Calculated properties

formula; symmetry; case; theory; result
Ti4Zn; I4/mmm; neutral Ti-on-Zn antisite, 25-atom cell, Ti-rich; DFT-PBEsol; E_f 0.63 eV
Nb2CN (11-20); P3m1; 6.2 Å thick film; DFT (r2SCAN); "nearest-neighbor distance averaged over all atoms 2.085 angstrom; vertical distance between the film's topmost and bottommost nuclei 4.830 angstrom; closest atom–atom distance 2.033 angstrom"
P2S3; P21/c; -; rev-vdW-DF2; atomic volume 21.8 Å³/atom
In2GaAs2Sb; P-3m1; -; DFT-PBEsol; "unit cell dimension a 3.941 angstrom; c-axis length 10.17 angstrom; mass density 6.931 g cm⁻³; nearest-neighbor distance averaged over all atoms 2.785 angstrom; closest atom–atom distance 2.696 angstrom"
Ag9Cu; Pmmm; point defect V(Ag)^{×} (site 5 of 5), 40 atoms per supercell; N12; DOS near EF (about ±0.4 eV) 0.264 states/eV per atom
Nb6WRh; I4/mmm; point defect Pt(Rh), substitution level 1/4; DFT-PBEsol; DOS near EF (about ±0.4 eV) 0.789 states/eV per atom
AgCuAu2Sn2; Cmme; (110) surface, 10.6 Å film; BEEF-vdW; WF 4.49 eV
manganese tetrachloride; C2/c; -; r²SCAN+rVV10; largest local magnetic moment (spin contribution) 2.826 Bohr magnetons